Calculations on omega-Zr with DFT-r2SCAN yield a number of electrons in occupied 4d states per Zr atom of 3.1 and a mean energy of the filled zirconium 4d states measured from the Fermi level of -1.54 eV.
With DFT-r2SCAN, we obtain for Mo2CaGe2C (P4/mmm, no. 123) a number of electrons in occupied 4d states per Mo atom of 5.3, a mean energy of the filled molybdenum 4d states measured from the Fermi level of -2.99 eV, a number of electrons in occupied 4s states per Ge atom of 1.4, a mean energy of the filled germanium 4s states measured from the Fermi level of -9.39 eV, a number of electrons in occupied 4p states per Ge atom of 3.0 and a mean energy of the filled germanium 4p states measured from the Fermi level of -3.37 eV.
Calculations on Ru2Rh3Pt4 intermetallic (C2/m, no. 12) with DFT-r2SCAN yield a number of electrons in occupied 4d states per Ru atom of 7.1, a mean energy of the filled ruthenium 4d states measured from the Fermi level of -3.33 eV, a number of electrons in occupied 4d states per Rh atom of 8.2, a mean energy of the filled rhodium 4d states measured from the Fermi level of -3.06 eV, a number of electrons in occupied 5d states per Pt atom of 8.8 and a mean energy of the filled platinum 5d states measured from the Fermi level of -3.96 eV.
With r2SCAN+rVV10, we obtain for C12H12N2O2S2 (P21/c) a number of electrons in occupied 2p states per C atom of 2.8, a band center ε_2p − E_VBM of occupied C states of -5.39 eV, a number of electrons in occupied 1s states per H atom of 0.7, a band center ε_1s − E_VBM of occupied H states of -6.21 eV, a number of electrons in occupied 2p states per O atom of 4.6 and a band center ε_2p − E_VBM of occupied O states of -2.62 eV.
Calculations on lead zinc cobalt fluoride (PbZnCoF6) (P-31c, no. 163) with r2SCAN+U yield a number of electrons in occupied 6s states per Pb atom of 1.9, a band center ε_6s − E_VBM of occupied Pb states of -5.27 eV, a number of electrons in occupied 6p states per Pb atom of 0.6, a band center ε_6p − E_VBM of occupied Pb states of -4.45 eV, a number of electrons in occupied 3d states per Zn atom of 10 and a band center ε_3d − E_VBM of occupied Zn states of -4.21 eV.
With DFT-r2SCAN, we obtain for CoCu intermetallic (R-3m, no. 166) a number of electrons in occupied 3d states per Co atom of 7.8, a mean energy of the filled cobalt 3d states measured from the Fermi level of -2.70 eV, a number of electrons in occupied 3d states per Cu atom of 9.8 and a mean energy of the filled copper 3d states measured from the Fermi level of -3.12 eV.
With DFT-r2SCAN, we obtain for TcIr intermetallic (P-6m2, no. 187) a number of electrons in occupied 4d states per Tc atom of 6.0, a mean energy of the filled technetium 4d states measured from the Fermi level of -3.13 eV, a number of electrons in occupied 5d states per Ir atom of 7.8 and a mean energy of the filled iridium 5d states measured from the Fermi level of -4.10 eV.
Calculations on BiCa4SbS (Cmcm, no. 63) with r2SCAN+rVV10 yield a number of electrons in occupied 5p states per Sb atom of 4.9, a band center ε_5p − E_VBM of occupied Sb states of -1.48 eV, a number of electrons in occupied 3p states per S atom of 5.4 and a band center ε_3p − E_VBM of occupied S states of -4.31 eV.
With DFT-r2SCAN, we obtain for Y3Co6Sn5 intermetallic (Immm, no. 71) a number of electrons in occupied 4d states per Y atom of 2.2, a mean energy of the filled yttrium 4d states measured from the Fermi level of -2.51 eV, a number of electrons in occupied 3d states per Co atom of 7.8, a mean energy of the filled cobalt 3d states measured from the Fermi level of -2.23 eV, a number of electrons in occupied 5s states per Sn atom of 1.4 and a mean energy of the filled tin 5s states measured from the Fermi level of -7.99 eV.
With DFT-r2SCAN, we obtain for ordered ScIn0.5Ga0.5 (P4/mmm, no. 123) a number of electrons in occupied 3d states per Sc atom of 1.9, a mean energy of the filled scandium 3d states measured from the Fermi level of -1.65 eV, a number of electrons in occupied 5s states per In atom of 1.1, a mean energy of the filled indium 5s states measured from the Fermi level of -5.98 eV, a number of electrons in occupied 5p states per In atom of 2.4 and a mean energy of the filled indium 5p states measured from the Fermi level of -2.68 eV.
With r2SCAN+rVV10, we obtain for lead ytterbium selenide (PbYb2Se4) (Pnma, no. 62) a number of electrons in occupied 4p states per Se atom of 4.6 and a mean energy of the filled selenium 4p states measured from the Fermi level of -1.83 eV.
With DFT-r2SCAN, we obtain for HfNiCuAl intermetallic (P-6m2, no. 187) a number of electrons in occupied 5d states per Hf atom of 3.2, a mean energy of the filled hafnium 5d states measured from the Fermi level of -2.60 eV, a number of electrons in occupied 3d states per Ni atom of 8.8, a mean energy of the filled nickel 3d states measured from the Fermi level of -2.19 eV, a number of electrons in occupied 3d states per Cu atom of 9.6 and a mean energy of the filled copper 3d states measured from the Fermi level of -3.89 eV.
Calculations on Mn2Zn5 intermetallic (C2/c, no. 15) with DFT-r2SCAN yield a number of electrons in occupied 3d states per Mn atom of 5.8, a mean energy of the filled manganese 3d states measured from the Fermi level of -2.97 eV, a number of electrons in occupied 3d states per Zn atom of 10 and a mean energy of the filled zinc 3d states measured from the Fermi level of -7.76 eV.
With DFT-r2SCAN, we obtain for Sc4PdPt5 intermetallic (C2/m, no. 12) a number of electrons in occupied 3d states per Sc atom of 1.7, a mean energy of the filled scandium 3d states measured from the Fermi level of -2.77 eV, a number of electrons in occupied 4d states per Pd atom of 9.3, a mean energy of the filled palladium 4d states measured from the Fermi level of -3.08 eV, a number of electrons in occupied 5d states per Pt atom of 9.0 and a mean energy of the filled platinum 5d states measured from the Fermi level of -3.50 eV.
With r2SCAN+rVV10, we obtain for C10H17ON (P1, no. 1) a number of electrons in occupied 2p states per C atom of 3.0, a band center ε_2p − E_VBM of occupied C states of -3.97 eV, a number of electrons in occupied 1s states per H atom of 0.7, a band center ε_1s − E_VBM of occupied H states of -4.47 eV, a number of electrons in occupied 2p states per O atom of 4.8 and a band center ε_2p − E_VBM of occupied O states of -2.80 eV.
With r2SCAN+rVV10, we obtain for cesium tin antimonide (Cs3SnSb3) (Cm, no. 8) a number of electrons in occupied 5p states per Cs atom of 6.0, a mean energy of the filled cesium 5p states measured from the Fermi level of -10.23 eV, a number of electrons in occupied 5s states per Sn atom of 1.6, a mean energy of the filled tin 5s states measured from the Fermi level of -7.03 eV, a number of electrons in occupied 5p states per Sn atom of 2.6 and a mean energy of the filled tin 5p states measured from the Fermi level of -2.72 eV.
Calculations on SbSe (Imm2, no. 44) with r2SCAN+rVV10 yield a number of electrons in occupied 5s states per Sb atom of 1.8, a mean energy of the filled antimony 5s states measured from the Fermi level of -9.01 eV, a number of electrons in occupied 5p states per Sb atom of 2.8, a number of electrons in occupied 4p states per Se atom of 4.4 and a mean energy of the filled selenium 4p states measured from the Fermi level of -3.23 eV.
Calculations on La6Co3In intermetallic (P2_1/m, no. 11) with DFT-r2SCAN yield a number of electrons in occupied 5s states per In atom of 1.3, a mean energy of the filled indium 5s states measured from the Fermi level of -5.18 eV, a number of electrons in occupied 5p states per In atom of 2.1 and a mean energy of the filled indium 5p states measured from the Fermi level of -1.07 eV.
With r2SCAN+U+rVV10, we obtain for potassium barium manganese chloride (KBaMnCl5) (C2/c, no. 15) a number of electrons in occupied 3p states per Cl atom of 5.7 and a band center ε_3p − E_VBM of occupied Cl states of -1.46 eV.
With DFT-r2SCAN, we obtain for Na(C2H5O2N)(NO3) (Cc, no. 9) a number of electrons in occupied 2p states per C atom of 2.3, a band center ε_2p − E_VBM of occupied C states of -5.49 eV, a number of electrons in occupied 2p states per O atom of 4.6, a band center ε_2p − E_VBM of occupied O states of -2.97 eV, a number of electrons in occupied 2p states per N atom of 2.8 and a band center ε_2p − E_VBM of occupied N states of -7.43 eV.
Calculations on Rb2CuCl4·2H2O (P4_2/mnm, no. 136) with r2SCAN+U yield a number of electrons in occupied 4p states per Rb atom of 6.0, a band center ε_4p − E_VBM of occupied Rb states of -8.78 eV, a number of electrons in occupied 3d states per Cu atom of 9.2, a band center ε_3d − E_VBM of occupied Cu states of -3.44 eV, a number of electrons in occupied 2p states per O atom of 5.1 and a band center ε_2p − E_VBM of occupied O states of -4.77 eV.
Calculations on thallium plutonium sulfide (Tl4PuS4) (C2/m, no. 12) with r2SCAN+rVV10 yield a number of electrons in occupied 6s states per Tl atom of 1.8, a band center ε_6s − E_VBM of occupied Tl states of -4.38 eV, a number of electrons in occupied 6p states per Tl atom of 1.0, a number of electrons in occupied 6d states per Pu atom of 2.3, a number of electrons in occupied 5f states per Pu atom of 5.0 and a band center ε_5f − E_VBM of occupied Pu states of -1.47 eV.
Calculations on Ru2PdPt8 intermetallic (C2/m, no. 12) with DFT-r2SCAN yield a number of electrons in occupied 4d states per Ru atom of 7.1, a mean energy of the filled ruthenium 4d states measured from the Fermi level of -3.14 eV, a number of electrons in occupied 4d states per Pd atom of 9.2, a mean energy of the filled palladium 4d states measured from the Fermi level of -2.94 eV, a number of electrons in occupied 5d states per Pt atom of 8.9 and a mean energy of the filled platinum 5d states measured from the Fermi level of -3.65 eV.
With DFT-r2SCAN, we obtain for GaCdSbO5 (C2/c, no. 15) a number of electrons in occupied 5s states per Sb atom of 0.7, a band center ε_5s − E_VBM of occupied Sb states of -7.88 eV, a number of electrons in occupied 5p states per Sb atom of 1.1, a band center ε_5p − E_VBM of occupied Sb states of -4.41 eV, a number of electrons in occupied 2p states per O atom of 5.1 and a band center ε_2p − E_VBM of occupied O states of -2.16 eV.
Calculations on cesium sodium technetium fluoride (CsNaTcF6) (P-31c, no. 163) with DFT-r2SCAN yield a number of electrons in occupied 5p states per Cs atom of 6.0, a band center ε_5p − E_VBM of occupied Cs states of -6.42 eV, a number of electrons in occupied 4d states per Tc atom of 4.5, a band center ε_4d − E_VBM of occupied Tc states of -3.19 eV, a number of electrons in occupied 2p states per F atom of 5.6 and a band center ε_2p − E_VBM of occupied F states of -3.95 eV.
Calculations on USr2O2N2 (I4/mmm, no. 139) with DFT-r2SCAN yield a number of electrons in occupied 6d states per U atom of 2.0, a band center ε_6d − E_VBM of occupied U states of -3.80 eV, a number of electrons in occupied 5f states per U atom of 2.7, a band center ε_5f − E_VBM of occupied U states of -2.22 eV, a number of electrons in occupied 2p states per O atom of 5.0 and a band center ε_2p − E_VBM of occupied O states of -3.03 eV.
With DFT-r2SCAN, we obtain for Zr4TiAl3 (Pmma) a number of electrons in occupied 4d states per Zr atom of 3.2, a mean energy of the filled zirconium 4d states measured from the Fermi level of -1.63 eV, a number of electrons in occupied 3d states per Ti atom of 2.8, a mean energy of the filled titanium 3d states measured from the Fermi level of -1.09 eV, a number of electrons in occupied 3p states per Al atom of 2.3 and a mean energy of the filled aluminum 3p states measured from the Fermi level of -2.42 eV.
With DFT-r2SCAN, we obtain for La4Ge2As (I-42d) a number of electrons in occupied 5d states per La atom of 2.0, a number of electrons in occupied 4f states per La atom of 0.2, a mean energy of the filled lanthanum 4f states measured from the Fermi level of -1.58 eV, a number of electrons in occupied 4s states per Ge atom of 1.4, a mean energy of the filled germanium 4s states measured from the Fermi level of -7.85 eV and a number of electrons in occupied 4p states per Ge atom of 3.0.
Calculations on BaSr8In2 intermetallic (C2/m, no. 12) with DFT-r2SCAN yield a number of electrons in occupied 5p states per Ba atom of 6.0, a mean energy of the filled barium 5p states measured from the Fermi level of -14.75 eV, a number of electrons in occupied 5s states per In atom of 1.7, a mean energy of the filled indium 5s states measured from the Fermi level of -5.02 eV, a number of electrons in occupied 5p states per In atom of 3.7 and a mean energy of the filled indium 5p states measured from the Fermi level of -0.89 eV.
With r2SCAN+U, we obtain for BaFe2Nb4O14 (P-1) a number of electrons in occupied 2p states per O atom of 4.9 and a band center ε_2p − E_VBM of occupied O states of -2.17 eV.
With DFT-r2SCAN, we obtain for CaGa2Se2S2 (Cccm) a number of electrons in occupied 4s states per Ga atom of 1.0, a band center ε_4s − E_VBM of occupied Ga states of -6.95 eV, a number of electrons in occupied 4p states per Ga atom of 1.7, a number of electrons in occupied 4p states per Se atom of 4.7, a band center ε_4p − E_VBM of occupied Se states of -1.97 eV and a number of electrons in occupied 3p states per S atom of 4.8.
With DFT-r2SCAN, we obtain for Sr9In3O2 (P-3m1) a number of electrons in occupied 5s states per In atom of 1.6, a mean energy of the filled indium 5s states measured from the Fermi level of -4.91 eV, a number of electrons in occupied 5p states per In atom of 3.6, a mean energy of the filled indium 5p states measured from the Fermi level of -0.80 eV, a number of electrons in occupied 2p states per O atom of 5.4 and a mean energy of the filled oxygen 2p states measured from the Fermi level of -4.52 eV.